bare α-Al2O3(0001), surface Al atom (bonded to 3 O, and to N of the adsorbate; 0.3 Å above the adsorbate-free surface's top heavy atom; one of 2 alike) beside intact adsorbed ZrCp(NMe2)3, coverage 0.73 per nm² / PBEsol ΔSCF on r2SCAN+rVV10 geometries (remark: its lab check passed, but had no case like this; partly dissociated, with a bond stretched by over 18%; at best metastable, as a reacted form is lower) / XPS chemical shift of Al 2p3/2 from the substrate component: -0.53 eV
bare RuAl (110) substrate, surface Al atom (bonded to 6 Ru and 3 Al, and to 2 C of the adsorbate; 0.3 Å below the adsorbate-free surface's top heavy atom) beside intact adsorbed NiCp2, areal coverage of 1.00 per square nanometer / PBEsol ΔSCF on r2SCAN+rVV10 geometries (remark: its lab check passed, but had no case like this; partly dissociated, with a bond stretched by over 18%) / XPS chemical shift of Al 2p3/2 from the substrate component: 0.27 eV
bare AlN (10-10) substrate, surface Al atom (bonded to 3 N, and to Cl of the adsorbate; 0.1 Å above the adsorbate-free surface's top heavy atom) beside reacted MoO2Cl2 (split into ClMoO2 (on Al and N) and Cl (on Al)), areal coverage of 1.08 per square nanometer / PBEsol ΔSCF on r2SCAN+rVV10 geometries (remark: its lab check passed, but had no case like this; other products may be lower) / XPS chemical shift of Al 2p3/2 from the substrate component: -0.06 eV
hydroxylated α-quartz SiO2(0001) (9.7 geminal OH/nm²), Al atom (bonded to O and 2 C, and to O of the surface) of intact adsorbed AlMe2(OiPr), areal coverage of 0.70 per square nanometer / r2SCAN ΔSCF on r2SCAN+rVV10 geometries (remark: not checked against measurements) / Al 2p3/2 BE shift from Al coordinated to O and 2 C in dimethylaluminum isopropoxide (DMAI) vapor: -0.90 eV / initial-state part of the Al 2p3/2 shift (relative to Al bonded to O and 2 C in gaseous AlMe2(OiPr)): -0.12 eV / final-state (screening) part of the Al 2p3/2 shift (relative to Al bonded to O and 2 C in gaseous AlMe2(OiPr)): -0.78 eV
bare NiAl (110) substrate, surface Al atom (bonded to 6 Ni and 4 Al, and to Br of the adsorbate; 0.1 Å below the adsorbate-free surface's top heavy atom; one of 2 alike) beside reacted Br2 (split into 2 × Br (on Al and Ni)), areal coverage of 1.08 per square nanometer / RPBE ΔSCF on r2SCAN+rVV10 geometries (remark: its lab check passed, but had no case like this; other products may be lower) / XPS chemical shift of Al 2p3/2 from the substrate component: 0.35 eV